Computed values

| Crystal | Symmetry | Functional | Result |
|---|---|---|---|
| RbBa2Cr2Cl11 | I4/mmm, tetragonal | r2SCAN+U+rVV10 | quadrupole coupling size (Ba) 16.7 MHz; highest NQR line (Ba) 8.36 MHz; field gradient Vzz (Cr) 1.63 ×10²¹ V/m²; field gradient's asymmetry (Cr) 0.00; quadrupole coupling size (Cr) 5.90 MHz; highest NQR line (Cr) 2.95 MHz |
| CrMn2SnN | P4/mmm, tetragonal | r2SCAN | quadrupole coupling size (N) 0.519 MHz; highest NQR line (N) 0.390 MHz |
| MgMnUO6 | P42nm | r2SCAN+U | quadrupole coupling size (Mn) 15.6 MHz; highest NQR line (Mn) 4.56 MHz |
| Cs2Rb3InI6 | C2/m, monoclinic | r2SCAN+rVV10 | quadrupole coupling size (In) 11.0 MHz; highest NQR line (In) 1.82 MHz |
| BaNiGa3 | Cmcm | r2SCAN | quadrupole coupling size (Ni) 1.60 MHz; highest NQR line (Ni) 0.846 MHz |
| BaCa2Pd | Cmcm, orthorhombic | r2SCAN | quadrupole coupling size (Ca) 0.870 MHz; highest NQR line (Ca) 0.181 MHz; field gradient Vzz (Pd) -5.95 ×10²¹ V/m²; field gradient's asymmetry (Pd) 0.99; quadrupole coupling size (Pd) 95.0 MHz; highest NQR line (Pd) 25.2 MHz |
| SrCu2Sn2 | I4/mmm, tetragonal | r2SCAN | quadrupole coupling size (Cu) 3.51 MHz; highest NQR line (Cu) 1.76 MHz; field gradient Vzz (Sn) 11.4 ×10²¹ V/m²; field gradient's asymmetry (Sn) 0.00 |
| Sr3Ni2O6 | R-3c | r2SCAN+U | quadrupole coupling size (O) 6.38 MHz; highest NQR line (O) 1.83 MHz |
| Mn5GeB2 | I4/mcm | r2SCAN | quadrupole coupling size (B) 0.353 MHz; highest NQR line (B) 0.179 MHz |
| MnPt6In | P4/mmm, tetragonal | r2SCAN | quadrupole coupling size (In) 19.7 MHz; highest NQR line (In) 3.28 MHz |
| Ba2PdCuSn4 | Amm2, orthorhombic | r2SCAN | quadrupole coupling size (Cu) 7.43 MHz; highest NQR line (Cu) 3.72 MHz |
| SrCuZnGa | R3m | r2SCAN | quadrupole coupling size (Cu) 31.9 MHz; highest NQR line (Cu) 15.9 MHz; field gradient Vzz (Zn) 8.10 ×10²¹ V/m²; field gradient's asymmetry (Zn) 0.00; quadrupole coupling size (Zn) 23.9 MHz; highest NQR line (Zn) 7.17 MHz |
| Ca2LaAg4 | Immm, orthorhombic | r2SCAN | quadrupole coupling size (La) 12.2 MHz; highest NQR line (La) 2.38 MHz |
| Rb3LuSb2O6 | P-3m1, trigonal | r2SCAN | quadrupole coupling size (Sb) 397 MHz; highest NQR line (Sb) 119 MHz; field gradient Vzz (O) 8.27 ×10²¹ V/m²; field gradient's asymmetry (O) 0.10; quadrupole coupling size (O) 5.12 MHz; highest NQR line (O) 1.53 MHz |
| MgCoP2O7 | P21/c, monoclinic | r2SCAN+U | quadrupole coupling size (Co) 88.4 MHz; highest NQR line (Co) 18.3 MHz |
| CsAgHfBr6 | P-31c | r2SCAN+rVV10 | quadrupole coupling size (Br) 103 MHz; highest NQR line (Br) 54.9 MHz |
| CrSBr | Pmmn, orthorhombic | r2SCAN+rVV10 | quadrupole coupling size (S) 3.64 MHz; highest NQR line (S) 2.00 MHz; field gradient Vzz (Br) -21.9 ×10²¹ V/m²; field gradient's asymmetry (Br) 0.06; quadrupole coupling size (Br) 163 MHz; highest NQR line (Br) 81.6 MHz |
| LiTa2H6 | C2/m, monoclinic | r2SCAN | quadrupole coupling size (Ta) 209 MHz; highest NQR line (Ta) 44.1 MHz |
| Ti2NbB6 | P6/mmm, hexagonal | r2SCAN | quadrupole coupling size (Nb) 39.3 MHz; highest NQR line (Nb) 6.54 MHz; field gradient Vzz (B) 0.21 ×10²¹ V/m²; field gradient's asymmetry (B) 0.78; quadrupole coupling size (B) 0.204 MHz; highest NQR line (B) 0.112 MHz |
| MgCr2F12 | P-1, triclinic | r2SCAN+U+rVV10 | quadrupole coupling size (Cr) 38.7 MHz; highest NQR line (Cr) 20.0 MHz |
| MgPd6Bi | P4/mmm, tetragonal | r2SCAN | quadrupole coupling size (Bi) 21.0 MHz; highest NQR line (Bi) 3.51 MHz |
| SbAsTe3 | C2/m | r2SCAN+rVV10 | quadrupole coupling size (As) 81.2 MHz; highest NQR line (As) 40.6 MHz |
| Sr5BiAs2 | I4/mcm | r2SCAN+rVV10 | quadrupole coupling size (As) 32.7 MHz; highest NQR line (As) 16.8 MHz |
| Hf3NiCu2Zn3 | P-62m, hexagonal | r2SCAN | quadrupole coupling size (Ni) 1.08 MHz; highest NQR line (Ni) 0.541 MHz; field gradient Vzz (Cu) 3.18 ×10²¹ V/m²; field gradient's asymmetry (Cu) 0.00; quadrupole coupling size (Cu) 16.9 MHz; highest NQR line (Cu) 8.45 MHz |
| NaAuI2 | R-3m | r2SCAN+rVV10 | quadrupole coupling size (I) 814 MHz; highest NQR line (I) 244 MHz |
| CaBi2ScO6 | R3 | r2SCAN | quadrupole coupling size (Sc) 10.8 MHz; highest NQR line (Sc) 2.32 MHz |
| KLiThTe3 | P21/m, monoclinic | r2SCAN+rVV10 | quadrupole coupling size (Li) 0.034 MHz; highest NQR line (Li) 0.019 MHz; field gradient Vzz (Th) 6.88 ×10²¹ V/m²; field gradient's asymmetry (Th) 0.68; quadrupole coupling size (Th) 517 MHz; highest NQR line (Th) 144 MHz |
| LiBaNpF8 | P1, triclinic | r2SCAN+U | quadrupole coupling size (Ba) 41.4 MHz; highest NQR line (Ba) 20.8 MHz |
| TaMoCo | Ima2, orthorhombic | r2SCAN | quadrupole coupling size (Mo) 1.07 MHz; highest NQR line (Mo) 0.298 MHz; field gradient Vzz (Co) 1.49 ×10²¹ V/m²; field gradient's asymmetry (Co) 0.36; quadrupole coupling size (Co) 15.1 MHz; highest NQR line (Co) 3.20 MHz |
| Cs2CuPu3O12 | P-1, triclinic | r2SCAN+U | quadrupole coupling size (Cu) 83.8 MHz; highest NQR line (Cu) 42.0 MHz |
| Sr2MgPd2Al | Ibam, orthorhombic | r2SCAN | quadrupole coupling size (Mg) 1.94 MHz; highest NQR line (Mg) 0.520 MHz; field gradient Vzz (Pd) -2.51 ×10²¹ V/m²; field gradient's asymmetry (Pd) 0.93; quadrupole coupling size (Pd) 40.1 MHz; highest NQR line (Pd) 10.7 MHz |
| C16H18OS | P-1 | r2SCAN+rVV10 | quadrupole coupling size (S) 31.3 MHz; highest NQR line (S) 16.0 MHz |